Simulation summary

crystal; space group; system; functional; mean lateral strain ε_lat [%]
PbGe7; P3m1; uniaxial strain ∥ [0001]: +1%; DFT (PBE); -0.158
wurtzite BN; -; uniaxial strain ∥ [11-20]: -3%; DFT (PBEsol); 0.291
Mg3H4O5; P-3m1; uniaxial strain ∥ [1-100]: +0.8%; PBE+D3(BJ); -0.154
VSnSe4; P-3m1; +1% uniaxial strain along [11-20]; PBE+D3(BJ); -0.324
Na2Pd3Ni3Ge4; P6/mmm; -0.5% uniaxial strain along [0001]; DFT (PBE); 0.246
NaNbSeS; P-6m2; uniaxial strain ∥ [0001]: -1.5%; DFT-LDA; 0.314
Ca3Ga2O5Cl2; I4/mmm; uniaxial strain ∥ [110]: +1%; PBE+D3(BJ); -0.295
nitratine (NaNO3); -; uniaxial strain ∥ [11-20]: -0.5%; r2SCAN meta-GGA; 0.192
AuCuAl4; I422; uniaxial strain ∥ [001]: +1%; DFT (PBEsol); -0.230
wurtzite ZnO; P63mc; +2% uniaxial strain along [0001]; DFT (PBE); -0.608
Ca4ZnO5; I4/mmm; +1.5% uniaxial strain along [001]; DFT (PBE); -0.367
Zn2SSe; P3m1; uniaxial strain ∥ [0001]: -0.75%; DFT (PBEsol); 0.197
Ni2H; R-3m; uniaxial strain ∥ [0001]: +1%; DFT (PBE); -0.294
Mo2N; R-3m; uniaxial strain ∥ [0001]: -0.75%; DFT (PBEsol); 0.254
Ru4Ir; P-3m1; uniaxial strain ∥ [0001]: -0.5%; DFT (PBE); 0.114
CuPt-ordered In2PAs; -; uniaxial strain ∥ [0001]: -1%; DFT (PBEsol); 0.233
Zn3GaAlO6; R3m; +3% uniaxial strain along [0001]; DFT (PBEsol); -0.754
Cd3SeTe2; P3m1; uniaxial strain ∥ [0001]: -1.2%; DFT-LDA; 0.377
TaVC2; P-6m2; uniaxial strain ∥ [0001]: +2%; DFT (PBE); -0.562
InGa3Te4; P3m1; uniaxial strain ∥ [1-100]: +1.5%; PBE+D3(BJ); -0.376
PbSnSeTe; P4/mmm; uniaxial strain ∥ [110]: +1%; DFT (PBEsol); -0.044
Li4In2GaAs; R-3m; uniaxial strain ∥ [11-20]: -0.8%; DFT (PBEsol); 0.316
Ti2V2Mn2FeCo; P4mm; +2% uniaxial strain along [001]; DFT (PBEsol); -0.491
CuGaSSe; P3m1; +0.75% uniaxial strain along [0001]; DFT (PBEsol); -0.234
BAlSb2; P-4m2; +2.4% uniaxial strain along [110]; DFT (PBE); -0.676
NiCO3; R-3c; +1% uniaxial strain along [11-20]; r2SCAN meta-GGA; -0.319
Cd3MnAs2I2; P3m1; +2% uniaxial strain along [1-100]; DFT (PBEsol); -0.729
hexagonal BaTiO3; -; uniaxial strain ∥ [0001]: -2%; DFT (PBE); 0.463
CoRuAl2; P4/mmm; uniaxial strain ∥ [001]: -1.5%; DFT (PBEsol); 0.465
ScInN2; P4/mmm; uniaxial strain ∥ [001]: +3%; DFT (PBEsol); -0.745
CuAu-ordered GaAlAs2; P-4m2; uniaxial strain ∥ [001]: -1%; DFT-LDA; 0.331
ferroelectric LiNbO3; R3c; +1% uniaxial strain along [1-100]; DFT (PBE); -0.240